Calculated properties

With DFT-PBE, we obtain for the (10-10) face of TiCrP in P-62m, No. 189 (11.1 Å thick film) (remark: doubtful) a calculated band gap of 0.00 eV.
With HSEsol, we obtain for CaMgS2 in R-3m, No. 166 a calculated band gap of 3.77 eV.